Computed values

rhombohedral RuZrNbN2 (space group R3m, #160), ε_[0001] = -3%, uniaxial | rSCAN | density of states within about 0.2 eV of the Fermi level: 0.611 states/eV per atom
tetragonal CaLiGa3 (space group I-4m2, #119), in the CaZnGa3 lattice | r2SCAN+SOC | density of states within about 0.2 eV of the Fermi level: 0.323 states/eV per atom
orthorhombic Ag2Cu4Pt (space group Imm2, #44) | DFT-LDA | density of states within about 0.2 eV of the Fermi level: 0.327 states/eV per atom
tetragonal ZrIr2Pt (space group P4/mmm, #123) | OFR2 | density of states within about 0.2 eV of the Fermi level: 0.472 states/eV per atom | mean Fermi velocity: 5.814 10⁵ m/s
Nb2Mo2AgCu3 (space group P4mm), +0.8% biaxial strain in the (001) plane | TM | density of states within about 0.2 eV of the Fermi level: 0.785 states/eV per atom
rhombohedral Ca2SnBiO6 (space group R3, #146) | MS2 | density of states within about 0.2 eV of the Fermi level: 0.243 states/eV per atom
hexagonal FeCo4Pt (space group P6/mmm, #191) | LDA+SOC | density of states within about 0.2 eV of the Fermi level: 0.898 states/eV per atom | largest spin moment on one atom: 2.533 μB | largest orbital moment on one atom, in size: 0.077 μB
Ni5Mn2Sb (space group I4/mmm) | r2SCAN+rVV10 | density of states within about 0.2 eV of the Fermi level: 0.528 states/eV per atom | largest spin moment on one atom: 3.693 μB
NbNi2Fe (space group P4/mmm) | WC | density of states within about 0.2 eV of the Fermi level: 0.988 states/eV per atom | mean Fermi velocity: 2.579 10⁵ m/s | spin polarisation near the Fermi level: -49.90 % | largest spin moment on one atom: 2.207 μB
tetragonal Ti2Mo2AgCu5 (space group P4mm, #99) | r2SCAN+rVV10 | density of states within about 0.2 eV of the Fermi level: 0.432 states/eV per atom | spin polarisation near the Fermi level: 3.96 % | largest spin moment on one atom: 0.333 μB
W2Mo3Ni (space group Pmmm) | r2SCAN-L | density of states within about 0.2 eV of the Fermi level: 1.047 states/eV per atom
orthorhombic Mn3AlB4 (space group Pmmm, #47), (001) plane strained biaxially by +2% | DFT (PBEsol) | density of states within about 0.2 eV of the Fermi level: 0.513 states/eV per atom | spin polarisation near the Fermi level: 30.47 % | largest spin moment on one atom: 1.655 μB | magnetocrystalline anisotropy (positive for an easy axis): 0.015 meV/atom | magnetocrystalline anisotropy per volume (positive for an easy axis): 0.289 MJ/m³ | orbital moment of the most magnetic element: -0.006 μB
hexagonal NaMg5 (space group P6/mmm, #191), in the SrMg5 lattice | DFT (PBEsol) | density of states within about 0.2 eV of the Fermi level: 0.445 states/eV per atom | shear modulus (Hill average): 17.40 GPa | Young's modulus (Hill average): 41.94 GPa | elastic constant C11: 40.07 GPa | elastic constant C12: 11.83 GPa | elastic constant C13: 11.97 GPa
cubic RuPtPdCu (space group F-43m, #216), in the FePtPdCu lattice | HSE06 hybrid DFT | density of states within about 0.2 eV of the Fermi level: 0.486 states/eV per atom | spin polarisation near the Fermi level: -48.04 % | largest spin moment on one atom: 2.506 μB
tetragonal CuSnSb2 (space group I-42d, #122), (001) plane strained biaxially by +1.5% | TASK | density of states within about 0.2 eV of the Fermi level: 0.479 states/eV per atom
Pt3Cu4 (space group R3m), at 1.5 GPa | r2SCAN meta-GGA | density of states within about 0.2 eV of the Fermi level: 0.458 states/eV per atom
tetragonal Ti4W5 (space group I4/mmm, #139), ε_[100] = +1.2%, uniaxial | HSE06 hybrid DFT | density of states within about 0.2 eV of the Fermi level: 0.829 states/eV per atom | energy relative to the unstrained cell: 0.462 meV/atom | uniaxial stress, positive in tension: 1.939 GPa
tetragonal TiZnCd2 (space group P4/mmm, #123), in the TiZnIn2 lattice | optB86b-vdW | density of states within about 0.2 eV of the Fermi level: 0.985 states/eV per atom | mean Fermi velocity: 3.046 10⁵ m/s | largest spin moment on one atom: 0.000 μB
tetragonal K2MnFCl4 (space group P4/mmm, #123) | OFR2 | density of states within about 0.2 eV of the Fermi level: 0.284 states/eV per atom | spin polarisation near the Fermi level: 100 % | largest spin moment on one atom: 3.777 μB
tetragonal WCo2Zn (space group P4/mmm, #123), (001) plane strained biaxially by -2.4% | r2SCAN meta-GGA | density of states within about 0.2 eV of the Fermi level: 0.629 states/eV per atom | mean Fermi velocity: 4.446 10⁵ m/s | mean in-plane stress, positive in tension: -7.898 GPa
tetragonal Ta6Mo (space group I4/mmm, #139), at 1.5 gigapascals | WC | density of states within about 0.2 eV of the Fermi level: 1.151 states/eV per atom
tetragonal Fe2CoAlC (space group P4/mmm, #123), at 3 gigapascals | DFT-LDA | density of states within about 0.2 eV of the Fermi level: 0.941 states/eV per atom | spin polarisation near the Fermi level: -8.72 % | largest spin moment on one atom: 0.185 μB
Rh5Pt (space group Cmmm) | r2SCAN meta-GGA | density of states within about 0.2 eV of the Fermi level: 1.382 states/eV per atom | shear modulus (Hill average): 151.1 GPa | Young's modulus (Hill average): 384.3 GPa | Poisson's ratio (Hill average): 0.272 | longitudinal speed of sound in a polycrystal: 5.857 km/s | transverse speed of sound in a polycrystal: 3.279 km/s
rhombohedral V4IrNi3 (space group R-3m, #166) | DFT (PBEsol) | density of states within about 0.2 eV of the Fermi level: 1.161 states/eV per atom | spin polarisation near the Fermi level: -18.41 % | largest spin moment on one atom: 0.445 μB
orthorhombic V2WSi6 (space group C222, #21), ε_[001] = -1%, uniaxial | HSE06 hybrid DFT | density of states within about 0.2 eV of the Fermi level: 0.237 states/eV per atom | energy relative to the unstrained cell: 1.842 meV/atom | uniaxial stress, positive in tension: -4.894 GPa
rhombohedral Au2AgIn2Sn (space group R3m, #160), (0001) plane strained biaxially by -3.6% | r2SCAN meta-GGA | density of states within about 0.2 eV of the Fermi level: 0.316 states/eV per atom | mean in-plane stress, positive in tension: -2.810 GPa
trigonal CV2 (space group P-3m1, #164), +2.4% strain along [0001], no Poisson relaxation | r2SCAN meta-GGA | density of states within about 0.2 eV of the Fermi level: 0.399 states/eV per atom | mean Fermi velocity: 2.337 10⁵ m/s | energy relative to the unstrained cell: 8.861 meV/atom | uniaxial stress, positive in tension: 10.63 GPa
monoclinic TaCu5 (space group C2/m, #12) | r2SCAN+rVV10 | density of states within about 0.2 eV of the Fermi level: 0.356 states/eV per atom
Pd2Cu2Sn (space group C2/m), +3% biaxial strain in the (001) plane, other dimensions held | rev-vdW-DF2 | density of states within about 0.2 eV of the Fermi level: 0.413 states/eV per atom
tetragonal NbRu2Cu (space group P4/mmm, #123), in the NbRu2Pt lattice | DFT-LDA | density of states within about 0.2 eV of the Fermi level: 1.102 states/eV per atom | mean Fermi velocity: 3.093 10⁵ m/s
monoclinic Sc2Mn2Ga2C (space group C2/m, #12), at 20 gigapascals | r2SCAN meta-GGA | density of states within about 0.2 eV of the Fermi level: 0.416 states/eV per atom
orthorhombic Pd2B (space group Pnnm, #58), ε_[010] = -1.6%, uniaxial | SCAN+rVV10 | density of states within about 0.2 eV of the Fermi level: 0.263 states/eV per atom